{"formula": "cubic Mg2NiAg", "sg": "Fm-3m", "case": "(110) surface, 4.5 Å slab", "xc": "HSE06", "vacuum work function [eV]": 3.5}
{"formula": "tetragonal Rh4Ni3Ge", "sg": "I4/mmm", "case": "(100) surface, 7.6 Å slab", "xc": "vdW-DF-C09", "vacuum work function [eV]": 4.9}
{"formula": "tetragonal SrScPt2Zn", "sg": "I-4m2", "case": "(100) surface, 4.2 Å slab", "xc": "GGA-PBEsol", "vacuum work function [eV]": 3.3}
{"formula": "orthorhombic Co5Cu2", "sg": "Immm", "case": "(100) surface, 3.7 Å slab", "xc": "AM05", "vacuum work function [eV]": 4.1}
{"formula": "Bi2O2ClBr", "case": "neutral bromine vacancy in a sheet, -2% in-plane biaxial strain, 24-atom supercell", "xc": "HSE06", "remark": "doubtful", "vacuum work function [eV]": 4.5}
{"formula": "PdAuSn6Sb2", "case": "(100) film, ~12 Å thick, indexed on the ordered crystal's axes, outermost Sn replaced by Bi", "xc": "GGA-PBEsol", "vacuum work function [eV]": 4.1}
{"formula": "Au2Cu8Ge", "case": "(100) film, ~13 Å thick, indexed on the ordered crystal's axes, outermost Au replaced by Pt", "xc": "GGA-PBEsol", "vacuum work function [eV]": 5.1}
{"formula": "tetragonal Sc3NiZn2", "sg": "P4/mmm", "case": "(110) surface, 9.1 Å slab", "xc": "HSE06", "vacuum work function [eV]": 3.7}